CrMn2Si (P4/mmm), neutral Mn-on-Cr antisite, 32-atom cell
functional: DFT-PBEsol
DOS near E_F (about ±0.4 eV): 0.786 states/eV per atom
spin polarization near the Fermi level: 3.14 %
total spin magnetic moment of the cell: 1.64 Bohr magnetons
largest on-site spin moment: 1.525 Bohr magnetons

tetragonal TiRu3RhAl3 (P4mm, No. 99), Mo-on-Ti substitution, substituted fraction x = 1/4
functional: r2SCAN+rVV10
DOS near E_F (about ±0.4 eV): 0.516 states/eV per atom

UAsS (I4/mmm), neutral As vacancy, 30-atom cell
functional: PBEsol+SOC
remark: doubtful
DOS near E_F (about ±0.4 eV): 1.470 states/eV per atom
total spin magnetic moment of the cell: 13.95 Bohr magnetons
largest on-site spin moment: 1.344 Bohr magnetons
magnitude of the largest atomic orbital magnetic moment: 1.783 Bohr magnetons

kotulskite (PdTe) (P63/mmc), Bi substituting for Te, 1 in 16
functional: SG4
DOS near E_F (about ±0.4 eV): 0.476 states/eV per atom

tetragonal La2Rh4AlGe3 (P-4m2, No. 115)
functional: HISS
DOS near E_F (about ±0.4 eV): 0.480 states/eV per atom

tetragonal Mg2HfIn (P4/mmm, No. 123), neutral In on the Mg site, 32-atom host supercell
functional: OFR2
DOS near E_F (about ±0.4 eV): 0.419 states/eV per atom

trigonal TaW4Mo (P-3m1, No. 164)
functional: r2SCAN+D3(BJ)+SOC
DOS near E_F (about ±0.4 eV): 0.387 states/eV per atom

CaLa3Fe4O12 (Pm), neutral O vacancy (site 1 of 8), 40-atom cell
functional: DFT-PBEsol
DOS near E_F (about ±0.4 eV): 0.458 states/eV per atom
spin polarization near the Fermi level: -65.60 %
total spin magnetic moment of the cell: 24.56 Bohr magnetons
largest on-site spin moment: 2.822 Bohr magnetons

TiWRu3CoNi2 (P-4m2)
functional: MGGAC
DOS near E_F (about ±0.4 eV): 0.841 states/eV per atom

Ta8Pd (I4/mmm)
functional: vdW-DF2
DOS near E_F (about ±0.4 eV): 0.868 states/eV per atom

orthorhombic Nb5WC2N4 (Imm2, No. 44), Ta-on-Nb substitution (site 1 of 3), substituted fraction x = 1/10
functional: TM
DOS near E_F (about ±0.4 eV): 0.326 states/eV per atom

orthorhombic HfCrCo (Amm2, No. 38), neutral vacant Cr site (next to 2 Co, 4 Cr and 6 Hf), 36-atom host supercell
functional: TM
DOS near E_F (about ±0.4 eV): 1.141 states/eV per atom